Calculated properties

With SevenNet-0 (machine-learned potential), we obtain for La<sub>2</sub>P (I4/mmm) (-0.75% biaxial strain in the (001) plane) an energy relative to the unstrained cell of 0.621 meV/atom and a mean in-plane stress, positive in tension of -0.472 GPa.

With PBEsol, we obtain for LiPt<sub>4</sub>Sc<sub>5</sub> (P4/mmm) (-2.4% biaxial strain in the (001) plane) (remark: doubtful) an energy relative to the unstrained cell of 11.63 meV/atom.

With GFN1-xTB (tight binding), we obtain for HgPb<sub>5</sub>Se<sub>6</sub> (C2/m) (-1.5% biaxial strain in the (001) plane) an energy relative to the unstrained cell of 3.253 meV/atom and a mean in-plane stress, positive in tension of -1.350 GPa.

Calculations on GaInZnSe<sub>3</sub>Te (P1) (-1.2% uniaxial strain along [100]) with PET-OMAD-S (machine-learned potential) yield an energy relative to the unstrained cell of 0.409 meV/atom and a uniaxial stress, positive in tension of -0.390 GPa.

Calculations on Pd<sub>3</sub>S (Cmcm) (+2% biaxial strain in the (010) plane) with MACE-MPA-0 (machine-learned potential) yield an energy relative to the unstrained cell of 5.108 meV/atom and a mean in-plane stress, positive in tension of 2.465 GPa.

Calculations on BaSr2Ti3O9 (P-3m1) (+0.8% uniaxial strain along [11-20]) with SevenNet-0 (machine-learned potential) yield an energy relative to the unstrained cell of 0.616 meV/atom and a uniaxial stress, positive in tension of 1.968 GPa.

With PET-OMat-S (machine-learned potential), we obtain for CeRbS<sub>2</sub> (R-3m) (+4.5% shear strain between [11-20] and [0001]) an energy relative to the unstrained cell of 3.590 meV/atom and a shear stress of 0.859 GPa.

With PET-OMat-S (machine-learned potential), we obtain for Al<sub>2</sub>Fe<sub>3</sub> (Fdd2) (-0.8% biaxial strain in the (010) plane) an energy relative to the unstrained cell of 1.525 meV/atom and a mean in-plane stress, positive in tension of -2.389 GPa.

Calculations on ordered MgSn<sub>0.75</sub>Ge<sub>0.25</sub>As<sub>2</sub> (P1) (+2% uniaxial strain along [001], other dimensions held) with PET-OMat-S (machine-learned potential) yield an energy relative to the unstrained cell of 2.457 meV/atom and a uniaxial stress, positive in tension of 1.410 GPa.

With PBEsol, we obtain for hexagonal lanthanum oxysulfide (+1.5% biaxial strain in the (0001) plane) an energy relative to the unstrained cell of 4.889 meV/atom and a mean in-plane stress, positive in tension of 2.662 GPa.

With r2SCAN+D3(BJ), we obtain for Ga<sub>2</sub>InTeSe<sub>2</sub> (P3m1) (+2% biaxial strain in the (0001) plane, other dimensions held) an energy relative to the unstrained cell of 6.692 meV/atom and a mean in-plane stress, positive in tension of 1.919 GPa.

Calculations on Mg4Zn4S7Se (P3m1) (+1.5% biaxial strain in the (10-10) plane) with MACE-MPA-0 (machine-learned potential) yield an energy relative to the unstrained cell of 3.108 meV/atom and a mean in-plane stress, positive in tension of 1.486 GPa.

With PBEsol, we obtain for rocksalt rubidium fluoride (Fm-3m) (-1% uniaxial strain along [110]) an energy relative to the unstrained cell of 0.221 meV/atom and a uniaxial stress, positive in tension of -0.346 GPa.

With r2SCAN+D3(BJ), we obtain for Sb<sub>4</sub>Te<sub>3</sub> (R-3m) (+2.4% uniaxial strain along [0001], other dimensions held) an energy relative to the unstrained cell of 1.734 meV/atom and a uniaxial stress, positive in tension of 0.707 GPa.

Calculations on In<sub>3</sub>Y<sub>6</sub>O<sub>2</sub> (I4/mmm) (+0.8% biaxial strain in the (001) plane) with MACE-MPA-0 (machine-learned potential) yield an energy relative to the unstrained cell of 1.132 meV/atom and a mean in-plane stress, positive in tension of 0.906 GPa.

Calculations on AlNi<sub>4</sub>Ca<sub>4</sub> (C2/m) (+1.5% biaxial strain in the (010) plane) with PBEsol yield an energy relative to the unstrained cell of 2.847 meV/atom and a mean in-plane stress, positive in tension of 1.474 GPa.

Calculations on La<sub>2</sub>YbO<sub>4</sub>I (P4/mmm) (+3% biaxial strain in the (001) plane) with PBEsol (remark: 4f levels left out) yield an energy relative to the unstrained cell of 19.45 meV/atom and a mean in-plane stress, positive in tension of 5.525 GPa.

Calculations on Ga<sub>4</sub>In<sub>2</sub>Te<sub>3</sub>S<sub>3</sub> (Cm) (+2.25% shear strain between [010] and [001]) with optB88-vdW yield an energy relative to the unstrained cell of 0.400 meV/atom and a shear stress of 0.202 GPa.

Calculations on Ru2CoNiSi4 (Cmmm) (+1.5% biaxial strain in the (010) plane) with r2SCAN yield an energy relative to the unstrained cell of 3.795 meV/atom and a mean in-plane stress, positive in tension of 3.531 GPa.

With PET-OMat-S (machine-learned potential), we obtain for SnPt<sub>6</sub>Co (P4/mmm) (+1% biaxial strain in the (001) plane) an energy relative to the unstrained cell of 1.698 meV/atom and a mean in-plane stress, positive in tension of 1.687 GPa.

With PBEsol, we obtain for CoTa (Pm-3m) (-1% biaxial strain in the (001) plane) (remark: not the ground state) an energy relative to the unstrained cell of 0.539 meV/atom.

With PET-OMAD-S (machine-learned potential), we obtain for Hf5TiRh8In2 (P2/m) (+2.4% biaxial strain in the (100) plane, other dimensions held) an energy relative to the unstrained cell of 20.29 meV/atom and a mean in-plane stress, positive in tension of 7.655 GPa.

With PBEsol, we obtain for corundum-type V2O3 (R-3c) (+3.38% shear strain between [0001] and [11-20]) (remark: doubtful) an energy relative to the unstrained cell of 5.570 meV/atom and a shear stress of 5.544 GPa.

Calculations on AsTe (Fm-3m) (+3.6% shear strain between [001] and [110]) with HSE06 (remark: doubtful: the k-mesh, or the interpolation on it, may be too coarse) yield an energy relative to the unstrained cell of 0.978 meV/atom and a shear stress of 0.495 GPa.